## C in the Σ7 (0001) twist grain boundary of HCP Ru, replacing Ru at the most open boundary site, coverage of one solute atom per 1.33 nm²
r2SCAN results
remark: this method missed its lab check; the solute relaxes over 1 Å off that site
E_seg relative to an interstitial site in bulk Ru (negative if bound): 0.59 eV